{"compound": "tungsten substitution for titanium at the TiN(001)/Si(001) interface", "system": "1.35 × 10¹⁴ atoms per square centimeter", "method": "HSE06 hybrid DFT", "remark": "the contact is strongly strained; this method puts another site lower; an idealized interface; the same calculation in r2SCAN failed its lab check", "segregation energy (from the interior of TiN) [eV]": -0.86}